Simulation summary

- 3C-silicon carbide, point defect B_{C}, 3C polytype, charge 0, spin 1/2, about C1 symmetry, nucleus: C with 4 Si at 1.89 to 1.91 Å, 3.04 Å from the atom with the most spin: HSE isotropic ¹³C hyperfine coupling constant 14.0 MHz, anisotropic ¹³C HFC A_aniso (A∥ = A_iso + 2A_aniso) 6.89 MHz, integrated spin magnetization in the atom's Voronoi volume 0.064 electrons, s contribution to the site's PAW-sphere spin magnetisation 0.003 electrons, integrated p spin density inside the atomic PAW sphere 0.037 electrons
- alpha-quartz SiO2 (P3221), C on O's site next to C on O's site, charge +1, spin 1/2, about C1 symmetry, nucleus: C with 1 C at 1.30 Å and 2 Si at 1.82 to 1.88 Å, part of the defect, 1.3 Å from the atom with the most spin: r2SCAN on HSE06 geometries (remark: this charge is never the stable one; in a test radical the isotropic part was over 25% off the all-electron value) isotropic ¹³C hyperfine coupling constant -4.11 MHz, anisotropic ¹³C HFC A_aniso (A∥ = A_iso + 2A_aniso) 24.4 MHz
- sinoite (disilicon dinitride oxide), V_{O}–C_{N}, charge +2, spin 1/2, about C1 symmetry, nucleus: C with 3 Si at 1.80 to 1.81 Å, part of the defect and with the most spin: PBEsol on HSE06 geometries isotropic ¹³C hyperfine coupling constant 48.3 MHz, anisotropic ¹³C HFC A_aniso (A∥ = A_iso + 2A_aniso) 61.5 MHz, integrated spin magnetization in the atom's Voronoi volume 0.733 electrons
- carbon (Fd3̄m), point defect Cᵢ, charge -1, spin 1/2, about C2v symmetry, nucleus: C with 4 C at 1.49 to 1.56 Å, 2.21 Å from the atom with the most spin, mean of 4 alike: HSE isotropic ¹³C hyperfine coupling constant 39.6 MHz, anisotropic ¹³C HFC A_aniso (A∥ = A_iso + 2A_aniso) 3.21 MHz, integrated spin magnetization in the atom's Voronoi volume 0.029 electrons, s contribution to the site's PAW-sphere spin magnetisation 0.005 electrons, integrated p spin density inside the atomic PAW sphere 0.013 electrons
- beta-silicon nitride, V_{N}–C_{Si}, charge 0, spin 1/2, on the N site with 3 Si at a mean 1.73 Å, about Cs symmetry, nucleus: C with 3 N at 1.45 to 1.46 Å, part of the defect and with the most spin: DD-PBE0 on HSE06 geometries isotropic ¹³C hyperfine coupling constant 251 MHz, anisotropic ¹³C HFC A_aniso (A∥ = A_iso + 2A_aniso) 70.2 MHz, integrated spin magnetization in the atom's Voronoi volume 0.625 electrons